DFT results

[mBEEF] Co2PtNi2Al5 (space group I4mm) (remark: doubtful: it includes the strain energy of another functional's geometry): energy relative to the P4mm order with 9% unlike pairs = -12.71 meV/atom